First-principles data

KNaHI (P4mm) / revPBE / conduction-band effective mass 0.43 m_0
Sc2GaAlO6 (P-6m2), under uniaxial strain of +0.8% in the [0001] direction / DFT-PBE / conduction-band effective mass 0.56 m_0
Li2TaNbO6 (R-3) / PW91 / conduction-band effective mass 0.60 m_0
Cs2PbF6 (Fm-3m) / DFT-PBE / conduction-band effective mass 1.26 m_0
LiTlSn2As4 (I-4), at a pressure of 3 GPa / GLLB-SC / conduction-band effective mass 0.04 m_0
Ga6PAs5 (P3m1), cell parameters taken from Al6PAs5 / DFT-r2SCAN / conduction-band effective mass 0.07 m_0
SnSiO4 (Cmmm), at 6 GPa / PW91 / conduction-band effective mass 0.28 m_0
TaNbN2 (C2), under uniaxial strain of -2.4% in the [100] direction / WC (remark: doubtful) / conduction-band effective mass 0.48 m_0